| Crystal | Space group | Case | Functional | Remark | Result |
|---|---|---|---|---|---|
| Ge | - | (C_Ge + S_Ge) complex, at the measured lattice, charge +1, spin 1/2, about C3v symmetry, nucleus: S with 3 Ge at 2.40 Å, part of the defect, 3.29 Å from the atom with the most spin | DD-PBE0 on HSE06 geometries | the isotropic part lacks core polarization | isotropic component of the sulfur-33 hyperfine interaction 27.0 MHz; b(³³S) [A∥ = a + 2b] 0.91 MHz |
| corundum (Al2O3) | - | (C_Al + Ca_Al) complex, charge -3, C1 symmetry, local vibrational mode: the only one found about its light atoms | r²SCAN | its lab check passed, but had no case like this | harmonic isotopic shift Δν relative to ¹²C on ¹³C labeling of the defect's C atom -22.7 1/cm; harmonic wavenumber shift Δν for ¹⁸O-for-¹⁶O substitution at one oxygen atom 1.41 Å from the defect's carbon -20.0 1/cm |
| amorphous Ga-Zn mixed oxide with a molar Ga-to-Zn ratio of 2:1 | - | Zn atom (bonded to 4 O at 1.91 to 2.05 Å), sample 4, generated by quenching, no defect introduced | HSE06 on r²SCAN geometries | such values missed their lab check; a learned potential made the glass; the sign means little, as η is near 1 | C_Q (e²qQ/h) of ⁶⁷Zn -16.7 MHz |
| reaction Hf(NH2)Cp2* + H* → Hf(NH2)(Cp)* + CpH* on Hf/N-terminated HfN(100) | - | - | harmonic transition-state theory on RPBE//rev-vdW-DF2 | the saddle is only one stage's, and another may be higher; a lower path, on which other bonds change too, may exist; the barrier may be far too high, as the path may not begin at the reactant's lowest pose; DFT didn't follow the whole path | log10 of the site-normalized forward rate constant in s⁻¹ at unit coverages, 200 °C -9.8; log10 of the site-normalized forward rate constant in s⁻¹ at unit coverages, 300 °C -6.0; log10 of the site-normalized forward rate constant in s⁻¹ at unit coverages, 400 °C -3.2; common logarithm of the rate constant of the back reaction in s⁻¹ per site, at 300 °C and unit coverages -4.7 |
| monoclinic HfO2 | P21/c, No. 14 | (Sr_Hf + Va_O) complex, charge -1, spin 1/2, on the O site with 3 Hf at a mean 2.08 Å, about C1 symmetry, nucleus: Hf with 6 O at 2.05 to 2.18 Å, with the most spin | DD-PBE0 on HSE06 geometries | - | ∫(ρ↑ − ρ↓) dV over the atom's Voronoi cell 0.280 electrons |
| α-cristobalite SiO2(101) with a single-silanol density of 4.9 nm⁻² | - | reaction O-H* + SiH2Me2 → O-SiHMe2* + H2 (first ligand exchange), in-plane supercell area of 1.63 nm² | transition-state theory on HSE06-D3(BJ)//r²SCAN+rVV10 | r2SCAN+rVV10 missed its lab check on barriers | log10 surface reaction rate constant (s⁻¹, from the adsorbed state, 300 °C) -2.1; log10 surface reaction rate constant (s⁻¹, from the adsorbed state, 400 °C) 0.0 |
| reaction Ir(C2H4)2(acac)* → Ir(C2H4)(acac)* + C2H4* on Ir(211) precovered with 2.2 Si per nm² | - | 1.82 nm² cell, acac: acetylacetonate | harmonic transition-state theory on optB88-vdW//rev-vdW-DF2 | the same calculation in rev-vdW-DF2 missed its lab check on clean surfaces' barriers; only an estimate, as no saddle converged; may be too fast, as any rise to the separated fragments isn't counted | log₁₀ of the surface reaction probability per collision from the gas phase at 300 °C 0.0 |
| clean Ru(0001) | - | ordered monolayer of the phosphonic acid C10H6F17O3P (R-PO(OH)2 → RPO3H* + ½ H2, R = 1H,1H,2H,2H-perfluorodecyl), 2.27 × 10¹⁴ molecules/cm², 1 per cell | rev-vdW-DF2 | this kind of calculation missed its lab check | monolayer thickness d between the uppermost atoms of the uncoated substrate and of the molecules, neglecting H 11.6 Å |
| reactant complex (RC) of the oxidative addition IrCl(CO)2(g) + CH4(g) → IrH(CH3)Cl(CO)2(g) | - | calculated as a singlet | PBE0-D3(BJ)//ωB97X-D3(BJ) | not checked against measurements | ΔH_298 with respect to the isolated reactants -34.0 kJ mol⁻¹ |
| Si-terminated C49-TiSi2(021) surface with one Si atom 5.4 Å below it replaced by H | - | axes a < c < b, H sits at the side of the vacancy, whose formation is included | BEEF-vdW on rescaled rev-vdW-DF2 geometries | the same calculation in rev-vdW-DF2 missed its lab check on pure metals; the real surface would probably be partly covered by its own adatoms | defect formation energy of substitutional H at Si site, referenced to gaseous ½ H2 and elemental solid Si 1.65 eV |
| bare Co(0001) | - | surface Co atom (bonded to 9 Co, and to C and Ga of the adsorbate; 0.2 Å above the adsorbate-free surface's top heavy atom) beside intact adsorbed GaMe3, coverage 1.19 per nm² | PBEsol ΔSCF on r²SCAN+rVV10 geometries | its lab check passed, but had no case like this; at best metastable, as a reacted form is lower; about the mean of a spin-split line | Co 2p3/2 relative binding energy (substrate line set to zero) -0.17 eV |
| CH2NC* dissociation to CH2* + CN* on Mo5Si3(110)-Si | - | - | optB88-vdW//rev-vdW-DF2 | not checked against measurements | ΔE_rxn (species adsorbed separately) -0.51 eV |
| a Ga vacancy near the interface of SiO2 on the polar faces of GaN | - | 3.3 Å into the GaN from interface 1, the Ga face, (0001), of GaN against SiO2, at a site bonded to 4 N | HISS | one site in one model; a metastable level in HSE06; a broken-symmetry spin state; the same calculation in HSE06 missed its lab check | (+1/0) charge transition level above the VBM of GaN 0.98 eV |
| 4-atom Nb cluster on the bare, p(2×2)-reconstructed Si(100) surface with buckled dimers | - | minimum-energy configuration found, non-reacted with the surface | rev-vdW-DF2 | the same calculation in r2SCAN+rVV10 missed its lab check; an atom lies within the surface; may include a change of the surface itself; the intact adatom is only metastable; a cluster fell apart in this method; the flat form isn't level | binding energy per atom relative to isolated adatoms (positive = bound) 0.48 eV |
| GaN | - | (Ge_Ga + Va_Ga) complex, total magnetic moment 1 μB for q = -1 and 0 μB for q = -2 | HSE06 + one-dimensional multiphonon theory | such values missed their lab check badly, and real capture can be far faster | electron-capture cross section of the -1 charge state at 300 K, direct multiphonon process 1.3e-19 cm²; electron-capture cross section of the -1 charge state at 150 K, direct multiphonon process 2.3e-20 cm²; electron-capture cross section of the -1 charge state at 450 K, direct multiphonon process 3.9e-19 cm²; direct multiphonon electron capture coefficient at 300 K for the defect in charge state -1 3.4e-12 cm³/s; thermal activation energy of σn near 300 K, electron capture at q = -1 0.07 eV |
| bare β-Si3N4(0001) | - | O atom (bonded to C and Ti; one of 2 alike) of intact adsorbed Ti(OiPr)4, coverage 0.67 per nm² | HSE06 ΔSCF on r²SCAN+rVV10 geometries | its lab check passed, but had no case like this; the surface is metastable, as it has a lower form | O 1s BE (vs. E_vac of the adsorbate-free surface, one-point calibration to experiment) 537.05 eV |
| intergranular diffusion of Cl along the Σ5 (210)[001] symmetrical tilt boundary in fcc Cu | - | - | GGA-PBEsol | the same calculation in r2SCAN missed its lab check | activation energy for diffusion along [001] (including any defect formation energy) 0.90 eV; activation energy for diffusion along [1-20] (including any defect formation energy) 1.19 eV |
| ZnF2(110) | - | ligand transfer F* + BBr3 → Br* + BFBr2, which hands Br to a top Zn atom (originally bonded to 5 F), 1.65 nm² cell | HSE06-D3(BJ)//r²SCAN+rVV10 | not checked against measurements; the product has a lower form | ΔE from the most strongly bound state found to the isolated products 1.43 eV |
| a 4-atom Mn cluster on a free monolayer of MoS2, with one top S in 16 missing | - | lowest form found, unreacted with the surface | rev-vdW-DF2 | the same calculation in r2SCAN+rVV10 missed its lab check | binding energy per atom relative to free atoms (positive = bound) 2.57 eV |
| nitrogen substituting for oxygen near the interface of amorphous HfO2 on amorphous In3GaZn2O8 | - | site in the amorphous In3GaZn2O8 film, 2.6 Å off interface 1, bonds to 3 indium and 1 zinc | HSE | one site in one model; the glass itself may hold the carrier; includes a wider rearrangement of the stack; not converged with the cell's size; its depth differs with its charge; this method missed its lab check | trap energy ET − EV for the +4/-1 transition, with respect to the a-HfO2 valence band 2.10 eV; EC − Et (+4/-1, a-HfO2) 3.46 eV |
| Si-terminated NbSi2(10-12) surface with one Si atom at 1.9 Å depth replaced by Ir | - | - | rev-vdW-DF2 | this method missed its lab check on pure metals | substitutional formation energy E_form (Ir supplied by solid iridium, Si removed to solid silicon) 0.86 eV; energy change on moving the impurity to this site from an equivalent site 4.1 Å below the surface -0.58 eV |
| free-standing (100) slab of polar orthorhombic (Pca21) ZrO2 with 6 cation layers | - | c-polar, 1×2 surface cell (51 Å²), clean faces, 1 Al_Zr + 1 F_O, both at the second cation layer | LDA on r²SCAN+rVV10 geometries | the same calculation in r2SCAN+rVV10 missed its lab check; the doped film is only metastable with the dopants in the middle | ΔE_seg vs. mid-slab site (< 0 if segregation is favored) -0.826 eV per Al |
| substrate-free Hf0.5Zr0.5O2 film 6 cation layers thick, cut parallel to the (101) plane of the tetragonal P42/nmc crystal | - | indexed on a 3.6 × 3.6 × 5.2 Å cell, Hf and Zr in alternate planes, bare, doped with 1 Y for Hf and 1 interstitial H per 45 Å² cell, dopants in the middle layers | one-shot HSE06 on r²SCAN+rVV10 orbitals and geometries | not checked against measurements; the doped film is only metastable; the k-mesh can miss a band edge | ionisation energy I measured to the upper of the slab's two vacuum levels 7.88 eV; IP (surface with the lower vacuum level) 7.70 eV; EEA on the high-vacuum-level side of the film 2.45 eV; electron affinity of the surface with the lower vacuum level 2.27 eV; theoretical electronic band gap (counting any surface states) 5.4 eV |
| HfZrO4 | Pc, No. 7 | (Ta_Hf + Va_O) complex, polar orthorhombic phase, Hf and Zr in alternate (001) planes, charge 0, spin 1/2, on the O site with 2 Hf and 2 Zr at a mean 2.19 Å, about C1 symmetry, nucleus: Hf with 6 O at 2.02 to 2.23 Å, 3.52 Å from the atom with the most spin | PBEsol on HSE06 geometries | hardly checked against measurements for such a metal; the isotropic part lacks core polarization | ¹⁷⁷Hf isotropic hyperfine parameter a_iso -1.75 MHz; ¹⁷⁷Hf anisotropic hyperfine parameter b (A∥ = a + 2b) 1.01 MHz |